## adsorbed bismuth cluster of 6 atoms on clean RuO2(110), unreacted with the surface
RPBE results
remark: the same calculation in r2SCAN+rVV10 missed its lab check; a larger cell may hold a lower, longer shape; the slab's magnetism may be an artefact
E_upright/heaped − E_flat: 0.04 eV

## a 2-atom Au cluster on monolayer MoSe2, unreacted with the surface
PBEsol results
remark: the same calculation in r2SCAN+rVV10 missed its lab check
E_upright/heaped − E_flat: -0.23 eV

## 3-atom cluster of rhenium on an α-cristobalite SiO2(101) slab terminated with 4.9 single silanols nm⁻², unreacted with the surface
PBEsol results
remark: the same calculation in r2SCAN+rVV10 missed its lab check; may include a change of the surface itself; rests on an intact structure that is metastable against reacting with the surface; the flat form isn't level
E_upright/heaped − E_flat: 0.19 eV

## Nb_2/ML-MoTe2 (ML = monolayer), unreacted with the surface
HSE06+D3(BJ)//r2SCAN+rVV10 results
remark: the same calculation in r2SCAN+rVV10 missed its lab check; rests on an intact structure that is metastable against reacting with the surface; the program warned about an electronic state; the heaped form may be barely stable, or a saddle; the flat form isn't level
E_upright/heaped − E_flat: 0.89 eV

## a 6-atom Zn cluster on bare MgO(100), unreacted with the surface
rev-vdW-DF2 results
remark: the same calculation in r2SCAN+rVV10 missed its lab check; a larger cell may hold a lower, longer shape; the flat form isn't level
E_upright/heaped − E_flat: -0.01 eV

## W_2 cluster on the clean m-WO3(001) surface, unreacted with the surface
PBEsol results
remark: the same calculation in r2SCAN+rVV10 missed its lab check; an atom lies within the surface; may include a change of the surface itself; rests on an intact structure that is metastable against reacting with the surface
E_upright/heaped − E_flat: 0.16 eV

## a 3-atom Sn cluster on β-Si3N4(10-10) with 4.5 NH2 and 4.5 NH per nm², unreacted with the surface
r2SCAN+rVV10 results
remark: this method missed its lab check; may include a change of the surface itself
E_upright/heaped − E_flat: 0.08 eV

## Sn_5/ML-WS2 (ML = monolayer), unreacted with the surface
rev-vdW-DF2 results
remark: the same calculation in r2SCAN+rVV10 missed its lab check
E_upright/heaped − E_flat: -0.77 eV

## adsorbed antimony cluster of 6 atoms on clean TaC(100), unreacted with the surface
PBEsol results
remark: the same calculation in r2SCAN+rVV10 missed its lab check
E_upright/heaped − E_flat: 0.87 eV

## 3-atom Re cluster on the Cu(100) surface, unreacted with the surface
RPBE results
remark: the same calculation in r2SCAN+rVV10 missed its lab check
E_upright/heaped − E_flat: 0.61 eV

## a 5-atom Re cluster on bare rutile TiO2(110), unreacted with the surface
rev-vdW-DF2 results
remark: the same calculation in r2SCAN+rVV10 missed its lab check; depends on the slab's thickness
E_upright/heaped − E_flat: -1.69 eV

## adsorbed tin cluster of 2 atoms on clean GaAs(110), unreacted with the surface
HSE06+D3(BJ)//r2SCAN+rVV10 results
remark: the same calculation in r2SCAN+rVV10 missed its lab check
E_upright/heaped − E_flat: 1.55 eV